First-principles data

compound	symmetry	system	theory	remark	result	experiment
CGe2Si2	R3m, rhombohedral	-	r2SCAN	-	mass density 4.200 g cm⁻³; mean nearest-neighbour distance 2.137 angstrom; lattice parameter a 3.595 angstrom; c-axis length 45.23 angstrom; ⟨d⟩ from the C site to its 4 NNs 2.099 angstrom	-
Cu6IrRh	P4/mmm, tetragonal	-	r2SCAN	-	mass density 11.53 g cm⁻³; mean nearest-neighbour distance 2.581 angstrom; lattice parameter a 3.655 angstrom; c-axis length 7.296 angstrom; ⟨d⟩ from the Ir site to its 12 NNs 2.584 angstrom	-
NbTa4MoC6	P3m1, trigonal	-	r2SCAN	-	mass density 12.38 g cm⁻³; mean nearest-neighbour distance 2.219 angstrom; lattice parameter a 3.147 angstrom; c-axis length 15.39 angstrom; ⟨d⟩ from the Mo site to its 6 NNs 2.206 angstrom	-
MnLuNO	P4/mmm, tetragonal	-	r2SCAN	not the ground state	mass density 8.849 g cm⁻³; mean nearest-neighbour distance 2.213 angstrom; lattice parameter a 3.320 angstrom; c-axis length 4.426 angstrom; ⟨d⟩ from the Mn site to its 6 NNs 2.303 angstrom	-
GaIn2BP4	Pmm2, orthorhombic	-	r2SCAN	-	mass density 4.424 g cm⁻³; mean nearest-neighbour distance 2.236 angstrom; lattice parameter a 3.807 angstrom; b-axis lattice constant 7.638 angstrom; c-axis length 5.604 angstrom; average distance from the P site to its first coordination shell 2.257 angstrom	-
V2BC	Amm2	-	r2SCAN	-	mass density 6.052 g cm⁻³; mean nearest-neighbour distance 1.959 angstrom; lattice parameter a 2.868 angstrom; b-axis lattice constant 3.040 angstrom; c-axis length 7.850 angstrom; ⟨d⟩ from the V site to its 7 NNs 2.218 angstrom	-
ZnHg2MgS4	I-42m, tetragonal	-	HSE06	-	mass density 5.469 g cm⁻³; mean nearest-neighbour distance 2.423 angstrom; lattice parameter a 5.740 angstrom; c-axis length 11.41 angstrom; ⟨d⟩ from the Mg site to its 4 NNs 2.462 angstrom	-
MgIn2SnO6	P-3m1	-	r2SCAN+D3(BJ)	-	mass density 6.145 g cm⁻³; mean nearest-neighbour distance 2.069 angstrom; lattice parameter a 3.373 angstrom; c-axis length 12.85 angstrom; ⟨d⟩ from the In site to its 4 NNs 2.048 angstrom	-
TiSiS4	I41/amd	-	r2SCAN	-	mass density 2.924 g cm⁻³; mean nearest-neighbour distance 2.182 angstrom; lattice parameter a 7.964 angstrom; c-axis length 7.315 angstrom; mean interatomic distance between titanium and its 8 nearest neighbouring atoms 2.564 angstrom	-
V2TiWS8	Pmm2	-	r2SCAN+D3(BJ)	-	mass density 4.561 g cm⁻³; mean nearest-neighbour distance 2.369 angstrom; lattice parameter a 3.200 angstrom; b-axis lattice constant 12.05 angstrom; c-axis length 5.573 angstrom; ⟨d⟩ from the W site to its 6 NNs 2.399 angstrom	-
cubic ZrC	-	(110) plane strained biaxially by -3%	r2SCAN	-	mass density 6.855 g cm⁻³; mean nearest-neighbour distance 2.285 angstrom; minimum first-shell coordination distance d_min of C 2.285 angstrom; longest C bond length in the first coordination shell 2.341 angstrom; (110) out-of-plane strain 1.663 %	unstrained ZrC (Fm-3m): density = 6.7 g/cm³ (ceramic, bulk density)
Hg2Zn2STe3	R3m, rhombohedral	-	PBEsol	-	mass density 6.818 g cm⁻³; mean nearest-neighbour distance 2.566 angstrom; lattice parameter a 4.339 angstrom; c-axis length 42.42 angstrom; ⟨d⟩ from the Zn site to its 4 NNs 2.599 angstrom	-
SrGaAlTeSe3	Aem2	-	r2SCAN	-	mass density 4.506 g cm⁻³; mean nearest-neighbour distance 2.563 angstrom; lattice parameter a 6.357 angstrom; b-axis lattice constant 11.19 angstrom; c-axis length 11.37 angstrom; ⟨d⟩ from the Ga site to its 4 NNs 2.485 angstrom	-
Al4Cu	R-3m, rhombohedral	-	r2SCAN	-	mass density 3.818 g cm⁻³; mean nearest-neighbour distance 2.667 angstrom; lattice parameter a 2.785 angstrom; c-axis length 33.30 angstrom; ⟨d⟩ from the Cu site to its 12 NNs 2.687 angstrom	-
In2MgSc3	P4/mmm, tetragonal	-	r2SCAN	-	mass density 4.796 g cm⁻³; mean nearest-neighbour distance 3.067 angstrom; lattice parameter a 3.557 angstrom; c-axis length 10.64 angstrom; ⟨d⟩ from the Mg site to its 8 NNs 3.064 angstrom	-
InScRb2Br6	R-3, rhombohedral	-	r2SCAN	-	mass density 3.661 g cm⁻³; mean nearest-neighbour distance 2.878 angstrom; lattice parameter a 8.275 angstrom; c-axis length 18.59 angstrom; average Br nearest-neighbor distance 2.661 angstrom	-
YSeO3F	P2_1/m, monoclinic	-	HSE06	-	mass density 3.875 g cm⁻³; mean nearest-neighbour distance 1.852 angstrom; lattice parameter a 4.393 angstrom; b-axis lattice constant 7.010 angstrom; c-axis length 6.565 angstrom; β angle of the conventional unit cell 95.29 °	-
Al2NiCo2Mo	I4mm, tetragonal	-	PBEsol	-	mass density 7.660 g cm⁻³; mean nearest-neighbour distance 2.459 angstrom; lattice parameter a 3.854 angstrom; c-axis length 19.06 angstrom; mean interatomic distance between nickel and its 13 nearest neighbouring atoms 2.605 angstrom; mean interatomic distance between cobalt and its 13 nearest neighbouring atoms 2.610 angstrom	-
antiperovskite AlTi3C	-	(001) plane strained biaxially by +2.4%	r2SCAN	-	mass density 4.038 g cm⁻³; mean nearest-neighbour distance 2.272 angstrom; minimum first-shell coordination distance d_min of C 2.062 angstrom; longest C bond length in the first coordination shell 2.134 angstrom; (001) out-of-plane strain -1.030 %	-
Al2ScN3	Immm, orthorhombic	-	PBEsol	-	mass density 4.183 g cm⁻³; mean nearest-neighbour distance 2.043 angstrom; lattice parameter a 2.953 angstrom; b-axis lattice constant 4.281 angstrom; c-axis length 8.852 angstrom; ⟨d⟩ from the Al site to its 6 NNs 2.081 angstrom	-
NbFePb2O6	P4/mmm, tetragonal	-	r2SCAN	-	mass density 8.520 g cm⁻³; mean nearest-neighbour distance 2.121 angstrom; lattice parameter a 3.987 angstrom; c-axis length 8.080 angstrom; ⟨d⟩ from the Fe site to its 6 NNs 2.018 angstrom	PbNb0.5Fe0.5O3 (alloy, rhombohedral perovskite, R3m): density = 8.47 g/cm³ (ceramic, 298 K, X-ray density, X-ray diffraction)
GaNaCs2Br6	Fm-3m, cubic	-	r2SCAN	-	mass density 4.231 g cm⁻³; mean nearest-neighbour distance 2.856 angstrom; lattice parameter a 10.96 angstrom; ⟨d⟩ from the Ga site to its 6 NNs 2.554 angstrom	-
AlTa	Cmcm, orthorhombic	-	r2SCAN	-	mass density 10.44 g cm⁻³; mean nearest-neighbour distance 2.664 angstrom; lattice parameter a 2.905 angstrom; b-axis lattice constant 10.47 angstrom; c-axis length 4.346 angstrom; ⟨d⟩ from the Al site to its 2 NNs 2.609 angstrom	-
Al2Si2TeS	P2/m, monoclinic	-	r2SCAN+rVV10	-	mass density 3.060 g cm⁻³; mean nearest-neighbour distance 2.388 angstrom; lattice parameter a 6.623 angstrom; b-axis lattice constant 3.860 angstrom; c-axis length 11.83 angstrom; β angle of the conventional unit cell 104.5 °	-
LiZnAs	P63/mmc	-	r2SCAN	-	mass density 4.483 g cm⁻³; mean nearest-neighbour distance 2.590 angstrom; lattice parameter a 4.116 angstrom; c-axis length 7.436 angstrom; ⟨d⟩ from the Li site to its 12 NNs 3.017 angstrom	LiZnAs (zincblende, F-43m): density = 4.58 g/cm³
Al4CSO3	Cmc21	-	HSE06	-	mass density 2.740 g cm⁻³; mean nearest-neighbour distance 1.873 angstrom; lattice parameter a 5.840 angstrom; b-axis lattice constant 9.016 angstrom; c-axis length 9.209 angstrom; mean interatomic distance between oxygen and its 3 nearest neighbouring atoms 1.816 angstrom	-
AuAlS2	I-42d	-	r2SCAN	-	mass density 5.742 g cm⁻³; mean nearest-neighbour distance 2.327 angstrom; lattice parameter a 5.621 angstrom; c-axis length 10.55 angstrom; ⟨d⟩ from the Au site to its 4 NNs 2.520 angstrom	-
Sn2Cu	Fm-3m, cubic	-	PBEsol	-	mass density 7.662 g cm⁻³; mean nearest-neighbour distance 2.767 angstrom; lattice parameter a 6.390 angstrom; ⟨d⟩ from the Cu site to its 8 NNs 2.767 angstrom	-
CaLaCd2	Fm-3m	-	r2SCAN	-	mass density 5.760 g cm⁻³; mean nearest-neighbour distance 3.356 angstrom; lattice parameter a 7.751 angstrom; ⟨d⟩ from the Cd site to its 8 NNs 3.356 angstrom	-
AlSc2Y3N6	P3m1, trigonal	-	PBEsol	-	mass density 5.285 g cm⁻³; mean nearest-neighbour distance 2.289 angstrom; lattice parameter a 3.267 angstrom; c-axis length 15.89 angstrom; ⟨d⟩ from the Al site to its 6 NNs 2.189 angstrom	-
Sc2MgSe	R-3m, rhombohedral	-	r2SCAN	-	mass density 3.483 g cm⁻³; mean nearest-neighbour distance 2.797 angstrom; lattice parameter a 3.614 angstrom; c-axis length 24.43 angstrom; ⟨d⟩ from the Se site to its 6 NNs 2.666 angstrom	-
Cd4SnSe3Te2	R3m	-	r2SCAN	-	mass density 6.826 g cm⁻³; mean nearest-neighbour distance 2.931 angstrom; lattice parameter a 4.189 angstrom; c-axis length 50.94 angstrom; ⟨d⟩ from the Cd site to its 6 NNs 2.949 angstrom	-